{"compound": "amorphous SiO2 with 4.1 OH per nm²", "system": "band of the C-C stretch of CH3 bonded to C (mixed with the N-C stretch of CH3 bonded to N; N-C stretch of CH2 bonded to C and N; the higher in wavenumber of 2 such; one mode per cell) at the reacting site after the step O-H* + (O)2Hf(NEtMe)2* → (O)3Hf(NEtMe)* + HNEtMe (earlier: Hf(NEtMe)4 binds at O-H and loses NEtMe as HNEtMe, then the grafted group loses NEtMe as HNEtMe to another O-H), 1.5 nm² cell", "method": "rev-vdW-DF2", "remark": "one small patch, and a learned potential made the glass; the product may have lower forms", "⟨d⟩ of the stretching bonds [angstrom]": 1.528}
{"compound": "β-Si3N4(0001) with 6.0 NH2 and 6.0 NH per nm²", "system": "band of the antisymmetric N-H stretch of hydrogen-bonded NH2 bonded to Si (one mode per cell) at the reacting site after the step Ru(chd)(CO)3 → Ru(chd)(CO)2* + CO (chd = 1,3-cyclohexadiene), 1.5 nm² cell", "method": "PBEsol", "remark": "the product may have lower forms", "⟨d⟩ of the stretching bonds [angstrom]": 1.020}
{"compound": "amorphous InGaZnO4 with 6.9 OH per nm²", "system": "band of the antisymmetric Hf-Cl stretch of Cl bonded to Hf (one mode per cell) at the reacting site after the step O-H* + O-HfCl3* → (O)2HfCl2* + HCl (earlier: HfCl4 binds at O-H and loses Cl as HCl), 1.2 nm² cell", "method": "r2SCAN+rVV10", "remark": "one small patch, and a learned potential made the glass; the product may have lower forms", "⟨d⟩ of the stretching bonds [angstrom]": 2.352, "longitudinal interatomic force constant (Cartesian IFC) of the bond [eV/Å²]": 14.0}
{"compound": "H-terminated Ge(100)-(2×1) (one H per dimer atom)", "system": "band of the Ge-H stretch of GeH bonded to three Ge (one mode per cell) at the reacting site before the step Ge-H* + Hf(NEtMe)4 → Ge-NEtMe* + HfH(NEtMe)3, 1.3 nm² cell", "method": "PBEsol", "⟨d⟩ of the stretching bonds [angstrom]": 1.549}
{"compound": "H-terminated Si(100)-(2×1) (one H per dimer atom)", "system": "band of the C-C stretch of CH3 bonded to C (mixed with the rock of CH3 bonded to C; the higher in wavenumber of 2 such; one mode per cell) at the reacting site after the step Si-H* + Ru(EtCp)(dmpd) → Si-Ru(EtCp)* + Hdmpd (dmpd = 2,4-dimethylpentadienyl), 1.2 nm² cell", "method": "PBEsol", "remark": "the product may have lower forms", "⟨d⟩ of the stretching bonds [angstrom]": 1.519}
{"compound": "uncovered (111) face of iridium", "system": "band of the symmetric C-H stretch of CH3 bonded to Ir (one mode per cell) at the reacting site before the step Me* → CH2* + H* (earlier: Me is adsorbed alone), 1.0 nm² cell", "method": "rev-vdW-DF2", "⟨d⟩ of the stretching bonds [angstrom]": 1.100}
{"compound": "uncovered (111) face of aluminum", "system": "band of the C-O stretch of CO bonded to Mo (the lower in wavenumber of 2 such; 4 modes per cell) at the reacting site after the step Mo(CO)6 → Mo(CO)5* + CO*, 1.1 nm² cell", "method": "rev-vdW-DF2", "remark": "the product may have lower forms", "⟨d⟩ of the stretching bonds [angstrom]": 1.160}
{"compound": "hydroxylated α-Al2O3(0001) surface with 15.3 bridging OH groups per nm²", "system": "band of the symmetric Hf-O stretch of O bonded to two Al and Hf (mixed with the Al-O stretch of O bonded to two Al and Hf; skeletal bend at Al bonded to six O; one mode per cell) at the reacting site after the step O-H* + O-Hf(OH)3* → (O)2Hf(OH)2* + H2O (earlier: HfCl4 binds at O-H and loses Cl as HCl, then H2O replaces the grafted group's Cl with OH, releasing HCl (three times)), 1.4 nm² cell", "method": "rev-vdW-DF2", "remark": "the product may have lower forms", "⟨d⟩ of the stretching bonds [angstrom]": 1.967}